Simulation summary

We ran RPBE on r2SCAN geometries on the recoil ejection of HfCl2 from the surface of a-HfO2 with 6.7 OH per nm², modified by swapping OH for Cl at 3.3 per nm² (outward normal recoil on the HfCl2 moiety as a whole, bridging ligands shared with neighbours included, surface coordination 5 Hf-O/2 Cl-Hf, Hf 3.39 Å down from the highest atom, 1.19 nm² surface cell, 0 K) (remark: not checked against measurements; a learned potential made the glass) and found that its neutral HfCl2 removal energy at frozen geometry is 17.59 eV.